Calculated properties

## additional S atom in a-Ti₃₅Al₁₅N₅₀, in one cell, at the highest saddle of the easiest endless path, with nearby atoms N 1.69, Ti 2.28, Ti 2.31, Ti 2.40 Å away
r2SCAN results
remark: a learned potential made the glass
imaginary vibrational frequency of S in the fixed host (lowest of three modes): 75 cm⁻¹
vibrational frequency of S in the fixed host (middle of three modes): 342 cm⁻¹
vibrational frequency of S in the fixed host (highest of three modes): 508 cm⁻¹